Computed values

self-diffusion along the symmetrical Σ9 (114)[1-10] tilt boundary in face-centered cubic iridium by GGA-PBEsol (remark: the same calculation in r2SCAN missed its lab check) => v_Ir migration energy, [1-10] direction 1.08 eV, v_Ir migration energy, [22-1] direction 1.95 eV, iridium self-interstitial migration barrier, [1-10] direction 0.48 eV, iridium self-interstitial migration barrier, [22-1] direction 3.22 eV